Calculations on perovskite BaTiO3 with 1 Sr for Ba and 1 Hf for Ti in 8 formula units (one quasi-random cell, stress-free) with DFT-PBEsol (remark: not checked against measurements) yield a relative energy ΔE referenced to 0.875 perovskite BaTiO3 and 0.125 perovskite SrHfO3 of 2.1 meV per formula unit.